Calculated properties

Calculations on Ti5Si3-on-Ti5Si3(0001) thermal ALD (Si/Ti-terminated starting surface, Ti(CH3)Cl3 pulse, then Si2Cl6 pulse, then H2 pulse) (doses: 10 Pa for 2 s then 100 Pa for 10 s then 100 Pa for 10 s, with 5 s purges) with a mean-field microkinetic model on optB88-vdW//rev-vdW-DF2 (worse than guessing on published processes) (remark: this model missed its lab check; growth from the precursor alone may be false; the model has no sink for the precursor's carbon, so any that stays limits growth; some by-products' volatility is assumed; saturation is unsure, as dense layers rebuild the surface; etching, with solid TiC favoured; that may be false, as this functional puts deposition too far uphill; not yet steady; etching may be this functional's error) yield a net areal density of Si atoms added per cycle at 400 °C of -1.1 atoms/nm² and a net areal density of Ti atoms added per cycle at 400 °C of -1.9 atoms/nm².
Calculations on the reaction Ni(tmeda)Cl* + AlH(CH3)2Cl* → NiH(tmeda)Cl* + Al(CH3)2Cl* on Al-terminated Ni2Al3(10-11) (tmeda: tetramethylethylenediamine) with RPBE//rev-vdW-DF2 (remark: this method puts whole depositions too far uphill) yield a reaction energy with each species adsorbed separately of 0.14 eV.